Computed values

When a HfRh₄Al₃(0001) slab (R-3m, No. 166) (terminated by half a layer of Hf over Rh) is calculated with DFT-r2SCAN, the outer atoms move out from slab middle (Hf) is -0.20 Å. We ran DFT-r2SCAN on a LaNi₂Al₅(011) slab (Immm, No. 71) (terminated by half a layer of La over Al) and found that its outer atoms move out from slab middle (La) is -0.31 Å. We ran DFT-r2SCAN on a baddeleyite-type scandium oxyfluoride(100) slab (terminated by F over Sc) and found that its outer atoms move out from slab middle (F) is -0.08 Å. When a marcasite-type nickel diselenide(110) slab (Pnnm, No. 58) (terminated by Se over Se and 2 Ni) is calculated with DFT-r2SCAN, the outer atoms move out from slab middle (Se) is -0.22 Å.